Calculated properties

| Formula | Space group | System | Theory | Remark | Result |
|---|---|---|---|---|---|
| SrPtPd₂As | C2/m, #12 | Ca_Sr, 1 in 6 | DFT (r2SCAN) | - | DOS within ~0.4 eV of E_F 0.435 states/eV per atom |
| 1T-VSe₂ | P3̄m1, #164 | Bi_Se, 1 in 18 | HSE06+D3(BJ) | doubtful: the cells may differ in a second way, such as a distortion that only some of them made, so their differences needn't come from the stated change | DOS within ~0.4 eV of E_F 0.134 states/eV per atom; spin polarisation in the vicinity of the Fermi level 14.07 %; M_tot per cell 11.76 μ_B; maximum site-projected spin moment 1.602 μ_B |
| Rh2Zn4GeSi | P-6m2 | neutral Rh vacancy (next to 3 Ge and 8 Zn), 32-atom cell | hybrid DFT (HSE06) | - | DOS within ~0.4 eV of E_F 0.176 states/eV per atom |
| A15 Nb3Si | Pm-3n | Ta substituting for Nb, 1 in 24 | r2SCAN+D3(BJ) | - | DOS within ~0.4 eV of E_F 1.003 states/eV per atom |
| Rh3Ga2Al2 | R-3m | Sn substituting for Al, 1 in 8 | HSE12s+SOC | - | DOS within ~0.4 eV of E_F 0.338 states/eV per atom |
| Ag₂Cu₃ | P4₂/m, #84 | neutral V_Ag, 30-atom cell | vdW-DF2 | - | DOS within ~0.4 eV of E_F 0.279 states/eV per atom |
| CaTiIr₂Ge | I4̄m2, #119 | neutral V_Ir, 25-atom cell | HISS | - | DOS within ~0.4 eV of E_F 0.462 states/eV per atom |
| ZnIn₂ | Fm3̄m, #225 | - | r2SCAN+rVV10 | doubtful | DOS within ~0.4 eV of E_F 0.287 states/eV per atom |